{"formula": "Gd5AsSb4", "sg": "I4/mmm", "xc": "DFT-PBEsol", "transverse speed of sound in a polycrystal [km/s]": 2.170, "elastic Debye temperature [K]": 235.2}
{"formula": "Mg₃ZnZr₄Bi₄", "sg": "I4mm, no. 107", "xc": "PET-OMAD-S (machine-learned potential)", "transverse speed of sound in a polycrystal [km/s]": 1.907, "elastic Debye temperature [K]": 220.0}
{"formula": "Cs2Rb3AgO2Te", "sg": "Pmm2", "xc": "MACE-MPA-0 (machine-learned potential)", "transverse speed of sound in a polycrystal [km/s]": 1.461, "elastic Debye temperature [K]": 145.6}
{"formula": "Hf₂Nb₇", "sg": "C2/m, no. 12", "xc": "DFT-PBEsol", "transverse speed of sound in a polycrystal [km/s]": 1.915, "elastic Debye temperature [K]": 244.7}